Crystal  Symmetry  System  Theory  Remark  Result
BaCa2LaAg4  R-3m  K substituting for Ba, 1 in 4  r²SCAN+D3(BJ)  -  density of states within about 0.4 eV of the Fermi level 0.656 states/eV per atom
YNi3Zn2  Cmmm  -  HSE12s  -  density of states within about 0.4 eV of the Fermi level 0.426 states/eV per atom
SnCu2Te3  Cm, No. 8  Au_{Cu}, 1 of 10 replaced  r²SCAN+SOC  -  density of states within about 0.4 eV of the Fermi level 0.179 states/eV per atom
L12 Ru3Nb  -  Si_{Nb}, 12.5% Si doping  DFT (r2SCAN)  -  density of states within about 0.4 eV of the Fermi level 1.035 states/eV per atom
MoReSn2S8  P-6m2  Al substituting for Sn, 25% Al  rVV10  -  density of states within about 0.4 eV of the Fermi level 0.358 states/eV per atom
Ga2CuAu2  Fmm2, No. 42  -  DFT-PBEsol  doubtful: it relaxed to a cell whose proportions differ from the given one's by over 8%  density of states within about 0.4 eV of the Fermi level 0.296 states/eV per atom
AgAu5  P4/mmm, No. 123  neutral v_{Au} (site 2 of 3), simulation box of 24 atoms  r²SCAN-L  -  density of states within about 0.4 eV of the Fermi level 0.297 states/eV per atom
NbTa2Si2  P4/mbm, No. 127  W_{Nb}, 1 of 6 replaced  DFT (r2SCAN)  -  density of states within about 0.4 eV of the Fermi level 0.513 states/eV per atom
In4CuMg  I4/mcm, No. 140  neutral Cu_{In}, simulation box of 24 atoms  mBEEF  -  density of states within about 0.4 eV of the Fermi level 0.339 states/eV per atom
Al2AgCo2  R3m, No. 160  neutral Al_{Ag}, simulation box of 35 atoms  r²SCAN+rVV10  -  density of states within about 0.4 eV of the Fermi level 0.526 states/eV per atom; spin polarisation near the Fermi level -37.85 %; net spin moment of the cell 20.17 μB; largest spin moment on one atom 1.701 μB
ZrCuGe  Pnma  Sc substituting for Zr, 1 in 8  r²SCAN+SOC  -  density of states within about 0.4 eV of the Fermi level 0.414 states/eV per atom
Pt4SnSe10  P-3m1, No. 164  -  HSEsol  -  density of states within about 0.4 eV of the Fermi level 0.086 states/eV per atom
CuBaSi  P-6m2, No. 187  -  DFT (r2SCAN)  -  density of states within about 0.4 eV of the Fermi level 0.728 states/eV per atom
Ti3MnC2As2  P3m1, No. 156  N_{C} (next to 3 Mn and 3 Ti), 1 of 8 replaced  r²SCAN+rVV10  -  density of states within about 0.4 eV of the Fermi level 0.392 states/eV per atom; spin polarisation near the Fermi level -13.57 %; net spin moment of the cell 8.069 μB; largest spin moment on one atom 2.579 μB
Al3RhHf2  R-3m, No. 166  Fe_{Rh}, 1 of 4 replaced  HSE03  -  density of states within about 0.4 eV of the Fermi level 0.583 states/eV per atom; spin polarisation near the Fermi level 0.21 %; net spin moment of the cell 2.031 μB; largest spin moment on one atom 3.072 μB
Al4Hf11CaN4  Cm, No. 8  -  hybrid DFT (HSE06)  -  density of states within about 0.4 eV of the Fermi level 0.376 states/eV per atom